Calculated properties

formula, method, remark, result
Re(0001)/Hf-terminated SrHfO3(010) (orthorhombic perovskite structure), r2SCAN+rVV10, this method failed a lab check: a work of adhesion's change between two substrates, work of separation W_sep 1.57 J/m2; interfacial work of adhesion (bounded above by 2γ of the metal) 1.57 J/m2; contact angle 121 deg
Pm-3m HfRu(111) on Pnma Sb2Se3(100), r2SCAN+rVV10, this method failed a lab check: work of separation, work of separation W_sep 2.67 J/m2
P63/mmc BaAgP(10-12)/F-43m InAs(110), r2SCAN+rVV10, -, work of separation W_sep 1.15 J/m2; shortest interfacial contact distance 2.55 Å; potential step due to the interface dipole -1.41 eV
Fm-3m Co2FeAl(110)/I-42d CuInS2(110), r2SCAN+rVV10, this method failed a lab check: work of separation, work of separation W_sep 1.83 J/m2
P6/mmm TiB2(10-11)/P63mc MoN(10-11), r2SCAN+rVV10, -, work of separation W_sep 3.44 J/m2; shortest interfacial contact distance 1.53 Å; Φ(TiB2) − Φ(MoN) 0.71 eV
Cr(110)/KCl(001) (rock salt structure), r2SCAN+rVV10, this method failed a lab check: a work of adhesion's change between two substrates, work of separation W_sep 0.42 J/m2; interfacial work of adhesion (bounded above by 2γ of the metal) 0.42 J/m2; contact angle 150 deg
I4/mmm Ca4As2O(001)/P63/mmc MoTe2(0001), r2SCAN+rVV10, -, work of separation W_sep 0.46 J/m2; shortest interfacial contact distance 3.39 Å; potential step due to the interface dipole -0.64 eV
Fm-3m K2O(111)/F-43m AlP(111)A, r2SCAN+rVV10, -, work of separation W_sep 0.40 J/m2; shortest interfacial contact distance 3.23 Å; potential step due to the interface dipole -1.41 eV